| Crystal | Symmetry | System | Theory | Remark | Result |
|---|---|---|---|---|---|
| Ta4ZrN5 | P-6m2 | - | PET-OMat-S (machine-learned potential) | - | lowest optical-branch frequency at the BZ center (negative for an imaginary mode) 72.50 1/cm |
| ZrCrN2 | P-6m2 | - | SevenNet-0 (machine-learned potential) | - | lowest optical-branch frequency at the BZ center (negative for an imaginary mode) -214.3 1/cm |
| cubic LAO | - | -2% uniaxial strain along [110] | PBE | - | lowest optical-branch frequency at the BZ center (negative for an imaginary mode) 134.1 1/cm |
| Ta3CP2 | Amm2 | - | MACE-MPA-0 (machine-learned potential) | doubtful: it relaxed to a cell whose proportions differ from the given one's by over 8% | lowest optical-branch frequency at the BZ center (negative for an imaginary mode) -67.32 1/cm |
| MgAgAuSn | F-43m | - | PET-OMAD-S (machine-learned potential) | - | lowest optical-branch frequency at the BZ center (negative for an imaginary mode) 63.34 1/cm |
| P3Se2S | P-3m1 | - | PET-MAD-S 1.6 (machine-learned potential) | - | lowest optical-branch frequency at the BZ center (negative for an imaginary mode) 89.18 1/cm |
| ordered W0.5Mo0.5O3 | P4/mmm | at 6 GPa | PBE | - | lowest optical-branch frequency at the BZ center (negative for an imaginary mode) -389.2 1/cm |
| Ge3Pb2C3 | P3m1 | - | PET-OMat-S (machine-learned potential) | - | lowest optical-branch frequency at the BZ center (negative for an imaginary mode) 31.39 1/cm |
| half-Heusler niobium iron antimonide | - | +4.5% shear strain between [001] and [110] | PET-OMat-S (machine-learned potential) | - | lowest optical-branch frequency at the BZ center (negative for an imaginary mode) 200.2 1/cm |
| Ti2ZnSn | Pmmm | at 3 GPa | PET-OMat-S (machine-learned potential) | - | lowest optical-branch frequency at the BZ center (negative for an imaginary mode) 111.7 1/cm |
| WTaO4 | P-421m | - | PET-OMat-S (machine-learned potential) | doubtful: it relaxed to a cell whose proportions differ from the given one's by over 8% | lowest optical-branch frequency at the BZ center (negative for an imaginary mode) 108.1 1/cm |
| KScSn2O6 | P4/mmm | - | SevenNet-l3i5 (machine-learned potential) | - | lowest optical-branch frequency at the BZ center (negative for an imaginary mode) -259.7 1/cm |
| ordered Mg0.5Cd0.25Zn0.25O | P4mm | - | PW91 | - | lowest optical-branch frequency at the BZ center (negative for an imaginary mode) 88.99 1/cm |
| ordered Ga0.5Al0.5P | P3m1 | - | PBEsol | - | lowest optical-branch frequency at the BZ center (negative for an imaginary mode) 86.76 1/cm; mean electronic dielectric constant ε_∞ 9.464; directionally averaged long-wavelength refractive index 3.076 |
| Y3TlZnP4 | P-43m | +1.6% biaxial strain in the (001) plane | PBE | - | lowest optical-branch frequency at the BZ center (negative for an imaginary mode) 48.77 1/cm; mean electronic dielectric constant ε_∞ 8.319 |
| NaLaSn2S6 | P4/mmm | - | PET-OMat-S (machine-learned potential) | - | lowest optical-branch frequency at the BZ center (negative for an imaginary mode) -117.1 1/cm |
| Ba2ZrTiO6 | P4mm | +1% uniaxial strain along [100] | LDA | - | lowest optical-branch frequency at the BZ center (negative for an imaginary mode) 90.14 1/cm |
| Cu2Mg2CO | R3m | - | SevenNet-0 (machine-learned potential) | - | lowest optical-branch frequency at the BZ center (negative for an imaginary mode) 69.62 1/cm |
| Pb2HfRuO6 | P4/mmm | - | PBEsol | doubtful | lowest optical-branch frequency at the BZ center (negative for an imaginary mode) -103.7 1/cm |
| bismuth scandate (BiScO3) | R-3c | - | r2SCAN | - | lowest optical-branch frequency at the BZ center (negative for an imaginary mode) -148.4 1/cm |
| NiAg | P63/mmc | - | EAM (force field) | - | lowest optical-branch frequency at the BZ center (negative for an imaginary mode) 52.54 1/cm |
| wurtzite CdS | P63mc | +3% uniaxial strain along [11-20], other dimensions held | MACE-MPA-0+D3(BJ) (machine-learned potential) | - | lowest optical-branch frequency at the BZ center (negative for an imaginary mode) 37.31 1/cm |
| ordered TlTa0.5Nb0.5O3 | P4/mmm | - | MACE-MPA-0+D3(BJ) (machine-learned potential) | - | lowest optical-branch frequency at the BZ center (negative for an imaginary mode) -199.0 1/cm |
| FeCoF2Cl2 | Cmmm | - | PBEsol | - | lowest optical-branch frequency at the BZ center (negative for an imaginary mode) 74.59 1/cm |
| pyrochlore lanthanum dititanate | - | -1% biaxial strain in the (001) plane | MACE-MPA-0 (machine-learned potential) | - | lowest optical-branch frequency at the BZ center (negative for an imaginary mode) -140.2 1/cm |
| LiSnBi | F-43m | - | vdW-DF-cx | - | lowest optical-branch frequency at the BZ center (negative for an imaginary mode) 96.66 1/cm |
| ordered Sc0.5Al0.5N | R-3m | +2% uniaxial strain along [11-20] | PET-OMat-S (machine-learned potential) | - | lowest optical-branch frequency at the BZ center (negative for an imaginary mode) 193.7 1/cm |
| ordered Ta0.25Nb0.75N | Pmm2 | +3% biaxial strain in the (001) plane | PBEsol | - | lowest optical-branch frequency at the BZ center (negative for an imaginary mode) 162.5 1/cm |
| Sr2ZrNbO6 | P4/mmm | - | SevenNet-0 (machine-learned potential) | - | lowest optical-branch frequency at the BZ center (negative for an imaginary mode) -127.2 1/cm |
| ordered Mg0.5Zn0.5Sc2O4 | F-43m | - | SevenNet-l3i5 (machine-learned potential) | - | lowest optical-branch frequency at the BZ center (negative for an imaginary mode) 114.7 1/cm |
| Al2NP | P3m1 | - | PBEsol+D3(BJ) | - | lowest optical-branch frequency at the BZ center (negative for an imaginary mode) 139.6 1/cm |
| α-SnO | P4/nmm | -0.8% biaxial strain in the (001) plane | PBE+D3(BJ) | - | lowest optical-branch frequency at the BZ center (negative for an imaginary mode) 112.5 1/cm |